Computed values

Ti6RuCu5 (Cm); DFT-r2SCAN; mean density of states in a window of roughly ±0.4 eV centred on E_F 0.750 states/eV per atom
tetragonal AlCo2Si (P4/mmm); PET-OMat-S (machine-learned potential); bulk elastic modulus 190 GPa
Chevrel-phase Mo3Te4, Ti-for-Mo substitution, on 1 of 12 sublattice sites; r²SCAN+rVV10; ΔE_sub -0.77 eV
gamma2-Al8Mn5; DFT (LDA) (remark: doubtful); mean density of states in a window of roughly ±0.4 eV centred on E_F 0.763 states/eV per atom; DOS spin polarization near E_F -18.24 %; highest spin moment of any atom 2.160 Bohr magnetons
cubic AgLaYZn (F-43m), Ni-for-Ag substitution, on 1 of 8 sublattice sites; DFT-r2SCAN; mean density of states in a window of roughly ±0.4 eV centred on E_F 0.851 states/eV per atom
Hf2TaMoSi2 (Pmn21); DFT-PBEsol; bulk elastic modulus 191 GPa
orthorhombic AsP2SSc4 (Cmmm); DFT-r2SCAN; mean density of states in a window of roughly ±0.4 eV centred on E_F 0.243 states/eV per atom; ΔE_mix vs. Cmmm Sc4As3S and Cmmm Sc4P3S 7.91 meV/atom
Fe5Al3B2 (P4/mbm), neutral Al vacancy (15-fold site), 40-atom cell, from the pure elements; DFT-HSE06 (remark: doubtful: it includes the strain energy of another functional's geometry); ΔE_f 1.53 eV
tetragonal AlGaS4Sr (P4/nbm), (101) face, 9.2 Å thick; HSE12s+SOC; theoretical electronic band gap 3.59 eV
tetragonal MnNiPd6 (P4/mmm), Cu-for-Ni substitution, on 1 of 4 sublattice sites; DFT-r2SCAN (remark: doubtful); net spin magnetic moment per cell 26.78 Bohr magnetons
tetragonal AgAl2LiSe4 (I-4); MS0; theoretical max. energy gap near E_F 2.647 eV; theoretical E_gap (HOMO-LUMO) 2.647 eV
rhombohedral beryllium telluride (R-3m), Se-for-Te substitution, on 1 of 26 sublattice sites; HSE06+D3(BJ) (remark: doubtful: it includes the strain energy of another functional's geometry); ΔE_sub -0.88 eV
orthorhombic BaCaSi (Pnma), (100) face, 12.7 Å thick; DFT-r2SCAN; E_vac − E_VBM 3.65 eV
cubic CoRhTaZn (F-43m), (110) face, 8.5 Å thick; DFT-r2SCAN; mean density of states in a window of roughly ±0.2 eV centred on E_F 0.577 states/eV per atom; DOS spin polarization near E_F 5.32 %; highest spin moment of any atom 1.123 Bohr magnetons
tetragonal CoCu2Ti2 (I4/mmm); TM; mean density of states in a window of roughly ±0.4 eV centred on E_F 0.992 states/eV per atom
tetragonal LiNa2S4Ta (P-42m), Zr-for-Ta substitution, on 1 of 4 sublattice sites; SOGGA; ΔE_sub 1.02 eV
rhombohedral Pt2Si2TiZr (R3m); BEEF-vdW (remark: doubtful: it includes the strain energy of another functional's geometry); E_f -0.87 eV atom⁻¹
cubic CoHfMnNb (F-43m), (110) face, 8.7 Å thick; r²SCAN+rVV10 (remark: doubtful: it includes the strain energy of another functional's geometry); surface energy 2.48 J/m^2
orthorhombic Ba8Pt5 (Amm2), neutral Ba vacancy (9-fold site), calculated in a cell of 26 atoms; DFT-r2SCAN; average outward breathing displacement of the defect's nearest neighbours 0.029 Å; maximum host-atom displacement Δr_max 0.694 Å
Mg4Ag5Sn (P4/mmm), (110) surface, 7.2 Å film; DFT-HSE06; vacuum work function 4.03 eV
orthorhombic O11Sr4Ti4 (Pmm2), neutral Sr vacancy (site 1 of 4), calculated in a cell of 38 atoms; DFT-PBEsol; mean density of states in a window of roughly ±0.4 eV centred on E_F 0.223 states/eV per atom; DOS spin polarization near E_F 23.88 %; net spin magnetic moment per cell 1.86 Bohr magnetons; highest spin moment of any atom 0.122 Bohr magnetons
monoclinic AlCo2Ru2Ti3 (C2/m); PBEsol+DMFT; theoretical electronic band gap 0.00 eV
cubic cesium hexafluorostannate(IV) (Fm-3m); SevenNet-0 (machine-learned potential); E_f -2.74 eV atom⁻¹
monoclinic Ga2Ti5Zn (C2/m), Al-for-Zn substitution, on 1 of 4 sublattice sites; r²SCAN+D3(BJ); mean density of states in a window of roughly ±0.4 eV centred on E_F 0.884 states/eV per atom